Calculated properties

Crystal, Symmetry, Case, Method, Electronic density of states near the Fermi level (within about 0.4 eV) [states/eV per atom]
La3AuAl3Si2, "P31m, #157", "neutral La antisite on the Al site (LaAl), 27-atom supercell", HSE06 hybrid DFT, 0.432
CdPtSi, "Pnma, #62", -, DFT (PBEsol), 0.306
Y4BiTe3, "I4/mmm, #139", -, r2SCAN+SOC, 0.514
TiMn12, "C2/m, #12", -, DFT-LDA, 1.345